{"formula": "BaPBiO6", "sg": "P312", "xc": "PBEsol", "bulk modulus B0 [GPa]": 100}
{"formula": "Ta2Si (ditantalum silicide)", "sg": "P-3m1, #164", "case": "-3% biaxial strain in the (10-10) plane", "xc": "PBEsol", "cell volume per atom [Å3/atom]": 17}